Calculated properties

r2SCAN+D4 gives C10N2SeF6 (P21) a bulk modulus of 14 GPa.